Computed values

compound  space group  case  theory  remark  result
Al$_{3}$Nb  I4/mmm, tetragonal  D0₂₂, equal biaxial tensile strain within the (100) plane, zero stress along the plane normal  DFT (PBEsol)  -  mean in-plane true stress (at 0.8% biaxial strain) 2.13 GPa; mean in-plane true stress (at 2% biaxial strain) 5.05 GPa; mean in-plane true stress (at 4% biaxial strain) 9.19 GPa; mean in-plane true stress (at 6% biaxial strain) 12.4 GPa; mean in-plane true stress (at 8% biaxial strain) 14.8 GPa
CoAl  Pm-3m  in biaxial tension in (100), equal strains in the plane, free along its normal  DFT (PBEsol)  -  mean in-plane true stress (at 0.8% biaxial strain) 2.63 GPa; mean in-plane true stress (at 2% biaxial strain) 6.57 GPa; mean in-plane true stress (at 4% biaxial strain) 12.4 GPa
RuSi  Pm-3m, cubic  (100) biaxial tension, equal in-plane strains, zero out-of-plane normal stress  r2SCAN meta-GGA  past the first instability in r2SCAN  mean in-plane true stress (at 8% biaxial strain) 34.6 GPa; mean in-plane true stress (at 10% biaxial strain) 39.1 GPa; mean in-plane true stress (at 12% biaxial strain) 42.1 GPa; mean in-plane true stress (at 14% biaxial strain) 43.1 GPa; mean in-plane true stress (at 16% biaxial strain) 41.5 GPa